InAlN2 [I-42d]
functional: PBEsol
volume: 12.7 Å3/atom

HfZr<sub>3</sub>O<sub>8</sub> [Amm2], -1% (001) biaxial strain
functional: r2SCAN
volume: 11.0 Å3/atom

PbSiGe<sub>2</sub> [R3m]
functional: PBE
cell length a: 4.227 Å
unit cell dimension c: 21.12 Å
density ρ: 5.802 g cm⁻³
mean NN distance: 2.517 Å
shortest Si–neighbor distance in the first coordination shell: 2.418 Å
largest Si–ligand distance in the first coordination shell: 2.545 Å

zinc-blende SiGe, +2% uniaxial deformation along [111]
functional: PBEsol
remark: doubtful: the k-points may have missed a band edge, or a crossing of bands
electron effective mass m*: 0.27 mₑ

HgCdZn<sub>2</sub>O<sub>4</sub> [P3m1]
functional: PBE
density ρ: 7.092 g cm⁻³
mean NN distance: 2.053 Å
cell length a: 3.429 Å
unit cell dimension c: 11.67 Å
average distance from the Hg site to its 4 nearest neighbors: 2.278 Å

perovskite CsCdF₃
functional: SCAN
calculated smallest direct gap: 5.211 eV

LiSbF<sub>4</sub> [R-3m]
functional: PBE
lowest optical phonon frequency at Γ (imaginary shown as negative): -196.3 1/cm

L12 AgPt3 [Pm-3m]
functional: EAM (force field)
incompressibility: 258 GPa

YAlO3 [R32]
functional: PBE
cell length a: 5.379 Å
unit cell dimension c: 13.94 Å
density ρ: 4.674 g cm⁻³
mean NN distance: 2.025 Å
experiment: YAlO3 (Pnma): density 5.37 g/cm³ (298 K, Ce-activated)

chalcopyrite InGaP2 [I-42d], -1.5% biaxial strain in the (001) plane
functional: HSE06@PBE
calculated smallest direct gap: 2.018 eV
experiment: unstrained Ga0.5In0.5P (alloy, F-43m): band gap 1.85 eV (direct)

Ta<sub>3</sub>VSe<sub>10</sub> [Amm2]
functional: AM05
volume: 31.8 Å3/atom

SnF2 [P41212], +1.6% uniaxial strain along [100]
functional: PET-OMat-S (machine-learned potential)
total energy per atom referenced to zero strain: 0.130 meV/atom
uniaxial stress (+ tensile, − compressive): 0.153 GPa